CrFeCo$_{14}$ (space group P4/mmm) | r2SCAN | E$_{f}$: 0.1 eV/atom
Zr$_{3}$Ru$_{2}$Ir (space group P4/mmm) | r2SCAN | Zr 4d orbital occupancy per atom: 2.9 | occupied Zr 4d band centre relative to E$_{F}$: -3.30 eV | Ru 4d orbital occupancy per atom: 7.4 | occupied Ru 4d band centre relative to E$_{F}$: -3.00 eV | Ir 5d orbital occupancy per atom: 8.0 | occupied Ir 5d band centre relative to E$_{F}$: -3.63 eV